At the r²SCAN-D4/SMD//B3LYP-D4 level, the aqueous cleavage of the Si-O bond of Si(CH3)2(OH)-OSiH3 (a cluster model of a low-k organosilicate) by water (helped by H3PO4) (3 further explicit waters, etchant at 1 mol/L, associative path) (remark: this method missed its lab check) shows a Gibbs energy of the reactant complex relative to the separated reactants (25 °C) of 16.6 kJ/mol, a Gibbs energy of the first transition state relative to the separated reactants (Si-O forms and 2 H transfers, 25 °C) of 92.3 kJ/mol, a Gibbs energy of the intermediate relative to the separated reactants (adduct, 25 °C) of 94.6 kJ/mol, a Gibbs energy of the second transition state relative to the separated reactants (Si-O breaks and H transfer, 25 °C) of 94.5 kJ/mol and a Gibbs energy of the product complex relative to the separated reactants (25 °C) of 14.4 kJ/mol. According to r²SCAN-D4/SMD//B3LYP-D4, the aqueous-phase reaction in which peroxyacetic acid oxidizes the Ge-Ge bond of the germanium model cluster Ge(GeH$_{3}$)F$_{2}$-GeH$_{3}$ (microsolvated by 3 additional H2O, c(etchant) = 1 mol/L, oxidation in multiple steps) (remark: this method missed its lab check) has a Gibbs energy of the reactant complex relative to the separated reactants (25 °C) of 21.2 kJ/mol, a Gibbs energy of the intermediate relative to the separated reactants (adduct, 25 °C) of 33.7 kJ/mol, a Gibbs energy of the second transition state relative to the separated reactants (Ge-O forms, Ge-Ge breaks and O-O breaks, 25 °C) of 57.0 kJ/mol and a Gibbs energy of the product complex relative to the separated reactants (25 °C) of -347.5 kJ/mol. According to PBE0-D3(BJ)/SMD//B3LYP-D4, the aqueous cleavage of the Si-N bond of Si(NH2)3-NH2 (a cluster model of silicon nitride) by HCl (3 further explicit waters, etchant at 1 mol/L, its parts already together, direct path with no adduct) (remark: this method missed its lab check) has a Gibbs energy of the reactant complex relative to the separated reactants (25 °C) of -41.9 kJ/mol, a Gibbs energy of the transition state relative to the separated reactants (Si-Cl forms and Si-N breaks, 25 °C) of 14.5 kJ/mol and a Gibbs energy of the product complex relative to the separated reactants (25 °C) of -54.7 kJ/mol. At the LC-ωPBE-D3(BJ)/SMD//B3LYP-D4 level, NH$_{3}$ attack on a TaO(OH)$_{2}$-OTaO(OH)$_{2}$ cluster representing Ta$_{2}$O$_{5}$ with Ta–O bond rupture in aqueous medium (3 added explicit waters, c(etchant) = 1 mol/L, via initial addition of the new group to the metal) (remark: this method missed its lab check; includes the metal's uptake of water; the metal may hold too few waters; forms with a further bridge, which can be much lower, were left out) shows a Gibbs energy of the reactant complex relative to the separated reactants (25 °C) of -79.6 kJ/mol, a Gibbs energy of the first transition state relative to the separated reactants (Ta-N forms, 25 °C) of -18.4 kJ/mol, a Gibbs energy of the intermediate relative to the separated reactants (with the bond whole and a new group other than water on the metal, 25 °C) of -86.5 kJ/mol, a Gibbs energy of the second transition state relative to the separated reactants (Ta-O breaks, 25 °C) of -14.7 kJ/mol and a Gibbs energy of the product complex relative to the separated reactants (25 °C) of -50.8 kJ/mol. At the LC-ωPBE-D3(BJ)/SMD//B3LYP-D4 level, the aqueous etch step in which water breaks the Si-O bond of Si(OH)$_{3}$-OGe(OH)$_{3}$ (cluster model for SiGe oxide) (in neat water with 3 additional explicit waters, associative route) (remark: this method missed its lab check) shows a Gibbs energy of the reactant complex relative to the separated reactants (25 °C) of 3.6 kJ/mol, a Gibbs energy of the first intermediate relative to the separated reactants (adduct, 25 °C) of 53.8 kJ/mol, a Gibbs energy of the second transition state relative to the separated reactants (2 H transfers, 25 °C) of 76.7 kJ/mol, a Gibbs energy of the second intermediate relative to the separated reactants (adduct, 25 °C) of 68.2 kJ/mol, a Gibbs energy of the third intermediate relative to the separated reactants (adduct, 25 °C) of 63.4 kJ/mol and a Gibbs energy of the product complex relative to the separated reactants (25 °C) of 15.9 kJ/mol. According to ωB97M-V/C-PCM//B3LYP-D4, F⁻-assisted hydrolysis of the Si–N bond in the silicon nitride cluster model Si(NH$_{2}$)$_{3}$-NHSiH$_{3}$ in aqueous solution (3 added explicit waters, c(etchant) = 1 mol/L, along the associative path) (remark: this method missed its lab check) has a Gibbs energy of the reactant complex relative to the separated reactants (25 °C) of 32.7 kJ/mol, a Gibbs energy of the first transition state relative to the separated reactants (Si-O forms and 2 H transfers, 25 °C) of 95.3 kJ/mol, a Gibbs energy of the first intermediate relative to the separated reactants (adduct, 25 °C) of 28.0 kJ/mol, a Gibbs energy of the second transition state relative to the separated reactants (H transfer, 25 °C) of 65.4 kJ/mol, a Gibbs energy of the second intermediate relative to the separated reactants (adduct, 25 °C) of 67.1 kJ/mol and a Gibbs energy of the third intermediate relative to the separated reactants (adduct, 25 °C) of 61.2 kJ/mol. According to PBE0-D3(BJ)/SMD//B3LYP-D4, the Ge(SiH$_{3}$)(OH)$_{2}$-SiH$_{3}$ + HO$_{2}$⁻ reaction in aqueous solution (Ge–Si bond oxidation, SiGe cluster model) (microsolvated by 3 additional H2O, c(etchant) = 1 mol/L, oxidation in multiple steps) (remark: this method missed its lab check) has a Gibbs energy of the reactant complex relative to the separated reactants (25 °C) of 20.4 kJ/mol, a Gibbs energy of the first intermediate relative to the separated reactants (adduct, 25 °C) of 12.8 kJ/mol, a Gibbs energy of the second transition state relative to the separated reactants (Si-O forms and Ge-O breaks, 25 °C) of 26.5 kJ/mol, a Gibbs energy of the second intermediate relative to the separated reactants (with the bond whole, 25 °C) of 6.4 kJ/mol, a Gibbs energy of the third transition state relative to the separated reactants (Ge-Si breaks, 25 °C) of 18.2 kJ/mol and a Gibbs energy of the third intermediate relative to the separated reactants (with the bond broken and nothing in its place, 25 °C) of -1.8 kJ/mol. At the LC-ωPBE-D3(BJ)/SMD//B3LYP-D4 level, the aqueous cleavage of the Ge-O bond of GeCl(OH)2-OGeH3 (a cluster model of GeO2) by HCl (3 further explicit waters, etchant at 1 mol/L, its parts already together, associative path) (remark: this method missed its lab check) shows a Gibbs energy of the reactant complex relative to the separated reactants (25 °C) of 12.6 kJ/mol, a Gibbs energy of the first transition state relative to the separated reactants (Ge-Cl forms, 25 °C) of 37.9 kJ/mol, a Gibbs energy of the first intermediate relative to the separated reactants (adduct, 25 °C) of 27.8 kJ/mol, a Gibbs energy of the second intermediate relative to the separated reactants (adduct, 25 °C) of 18.1 kJ/mol, a Gibbs energy of the third transition state relative to the separated reactants (Ge-O breaks, 25 °C) of 35.4 kJ/mol and a Gibbs energy of the product complex relative to the separated reactants (25 °C) of 16.6 kJ/mol. According to r²SCAN-D4/SMD//B3LYP-D4, the breaking of the Ge-Si bond in a cluster model of SiGe, Ge(SiH$_{3}$)(OH)$_{2}$-SiH$_{3}$, on reaction with HF$_{2}$⁻ in the aqueous phase (3 added explicit waters, c(etchant) = 1 mol/L, along the associative path) (remark: this method missed its lab check) has a Gibbs energy of the reactant complex relative to the separated reactants (25 °C) of 10.2 kJ/mol, a Gibbs energy of the first transition state relative to the separated reactants (Ge-F forms, 25 °C) of 47.0 kJ/mol, a Gibbs energy of the first intermediate relative to the separated reactants (adduct, 25 °C) of 22.0 kJ/mol, a Gibbs energy of the second transition state relative to the separated reactants (Ge-Si breaks, 25 °C) of 124.5 kJ/mol, a Gibbs energy of the second intermediate relative to the separated reactants (with the bond broken and a new group on the center, 25 °C) of 114.2 kJ/mol and a Gibbs energy of the third transition state relative to the separated reactants (H transfer, 25 °C) of 110.5 kJ/mol. At the ωB97M-V/SMD//B3LYP-D4 level, the aqueous cleavage of the Si-C bond of Si(OH)3-CH2NH2 (a cluster model of a low-k film, as made or after a plasma) by OH⁻ (3 added explicit waters, c(etchant) = 1 mol/L, along the associative path) (remark: this method missed its lab check) shows a Gibbs energy of the reactant complex relative to the separated reactants (25 °C) of -10.3 kJ/mol, a Gibbs energy of the first transition state relative to the separated reactants (Si-O forms, 25 °C) of 68.6 kJ/mol, a Gibbs energy of the intermediate relative to the separated reactants (adduct, 25 °C) of 42.3 kJ/mol, a Gibbs energy of the second transition state relative to the separated reactants (Si-C breaks and H transfer, 25 °C) of 90.1 kJ/mol and a Gibbs energy of the product complex relative to the separated reactants (25 °C) of -123.4 kJ/mol. According to ωB97M-V/SMD//B3LYP-D4, In(OH)$_{2}$(H$_{2}$O)–OIn(OH)$_{2}$(H$_{2}$O) + H$_{3}$O⁺(aq) (In–O acid hydrolysis, In$_{2}$O$_{3}$ cluster model) (3 additional explicit water molecules, 1 M etchant, hydrolysis) (remark: this method missed its lab check; includes the metal's uptake of water; the metal may hold too few waters; forms with a further bridge, which can be much lower, were left out) has a Gibbs energy of the reactant complex relative to the separated reactants (25 °C) of -80.3 kJ/mol, a Gibbs energy of the transition state relative to the separated reactants (In-O breaks, 25 °C) of -28.4 kJ/mol and a Gibbs energy of the product complex relative to the separated reactants (25 °C) of -46.8 kJ/mol. According to PBE0-D3(BJ)/SMD//B3LYP-D4, the aqueous cleavage of the P-O bond of PO(OH)2-OSi(OH)3 (a cluster model of phosphosilicate glass) by OH⁻ (3 further explicit waters, etchant at 1 mol/L, direct path with no adduct) (remark: this method missed its lab check) has a Gibbs energy of the reactant complex relative to the separated reactants (25 °C) of -97.9 kJ/mol, a Gibbs energy of the transition state relative to the separated reactants (P-O forms, P-O breaks and H transfer, 25 °C) of 35.7 kJ/mol and a Gibbs energy of the product complex relative to the separated reactants (25 °C) of -95.4 kJ/mol. At the ωB97M-V/C-PCM//B3LYP-D4 level, the aqueous cleavage of the In-O bond of InF2(H2O)-OIn(OH)2(H2O) (a cluster model of In2O3) by HF with H3O⁺ (3 further explicit waters, etchant at 1 mol/L, its parts already together, a path on which the metal first binds the new group) (remark: this method missed its lab check; includes the metal's uptake of water; the metal may hold too few waters; forms with a further bridge, which can be much lower, were left out) shows a Gibbs energy of the reactant complex relative to the separated reactants (25 °C) of -167.6 kJ/mol, a Gibbs energy of the first transition state relative to the separated reactants (In-F forms, 25 °C) of -135.2 kJ/mol, a Gibbs energy of the intermediate relative to the separated reactants (with the bond whole and a new group other than water on the metal, 25 °C) of -185.9 kJ/mol and a Gibbs energy of the product complex relative to the separated reactants (25 °C) of -86.8 kJ/mol. At the r²SCAN-D4/SMD//B3LYP-D4 level, H$_{3}$PO$_{4}$ attack on an InCl$_{2}$(H$_{2}$O)-NH$_{2}$ cluster representing InN with In–N bond rupture in aqueous medium (3 added explicit waters, c(etchant) = 1 mol/L, via initial addition of the new group to the metal) (remark: this method missed its lab check; includes the metal's uptake of water; the metal may hold too few waters) shows a Gibbs energy of the reactant complex relative to the separated reactants (25 °C) of -43.4 kJ/mol, a Gibbs energy of the first transition state relative to the separated reactants (In-O forms, 25 °C) of -14.9 kJ/mol, a Gibbs energy of the intermediate relative to the separated reactants (with the bond whole and a new group other than water on the metal, 25 °C) of -59.6 kJ/mol, a Gibbs energy of the second transition state relative to the separated reactants (In-N breaks, 25 °C) of 6.3 kJ/mol and a Gibbs energy of the product complex relative to the separated reactants (25 °C) of -56.3 kJ/mol. At the r²SCAN-D4/SMD//B3LYP-D4 level, the aqueous cleavage of the Si-O bond of Si(SiH3)3-OH (a cluster model of silicon) by HF with H3O⁺ (direct reaction with 1 M pre-associated etchant without forming an adduct, 3 extra explicit solvent waters) (remark: this method missed its lab check) shows a Gibbs energy of the reactant complex relative to the separated reactants (25 °C) of 24.5 kJ/mol, a Gibbs energy of the transition state relative to the separated reactants (Si-F forms, Si-O breaks and 3 H transfers, 25 °C) of 51.9 kJ/mol and a Gibbs energy of the product complex relative to the separated reactants (25 °C) of 10.8 kJ/mol. According to ωB97M-V/C-PCM//B3LYP-D4, the aqueous cleavage of the Ge-Ge bond of Ge(GeH3)(OH)2-GeH3 (a cluster model of germanium) by F⁻ with NH4⁺ (associative reaction path, 1 M etchant as a preformed complex, 3 added explicit waters) (remark: this method missed its lab check) has a Gibbs energy of the reactant complex relative to the separated reactants (25 °C) of 14.2 kJ/mol, a Gibbs energy of the first transition state relative to the separated reactants (Ge-F forms, 25 °C) of 44.2 kJ/mol, a Gibbs energy of the first intermediate relative to the separated reactants (adduct, 25 °C) of 28.4 kJ/mol, a Gibbs energy of the second transition state relative to the separated reactants (Ge-Ge breaks, 25 °C) of 93.9 kJ/mol, a Gibbs energy of the second intermediate relative to the separated reactants (with the bond broken and a new group on the center, 25 °C) of 95.3 kJ/mol and a Gibbs energy of the third transition state relative to the separated reactants (H transfer, 25 °C) of 112.5 kJ/mol.